spin-polarised G0W0@HSE06 (with r2SCAN+U's spin-orbit coupling added) gives Cu2ZnMn(AsO4)2 [P1, No. 1] a conduction band edge spin splitting (HSE06+G0W0 with SOC) of 0.00 eV, a SOC-corrected G₀W₀ bandgap (HSE06 starting point) of 2.29 eV and an energy of the lowest unoccupied d state above the CBM (G0W0 on HSE06, with SOC) of 3.66 eV.